triclinic Al2Ga2P3As (#1), Ga_P (q = 0) (site 6 of 6), pure-element reservoirs, 32-atom supercell; LAK (remark: doubtful: it includes the strain energy of another functional's geometry); defect formation energy 4.06 eV
MgAl2Se4 (P-42m), neutral Al-on-Mg antisite, 28-atom cell; B1WC; calculated widest DOS gap near the Fermi level E_F 2.513 eV; calculated E_gap (HOMO-LUMO) 0.000 eV